r2SCAN predicts that Mg4P6N12S in I-43m has a powder SHG coefficient of 2.18 pm/V, a largest second-harmonic generation d coefficient for all-parallel polarisations of 2.98 pm/V, an optical index n of 1.921 and a Miller coefficient of 0.112 pm/V.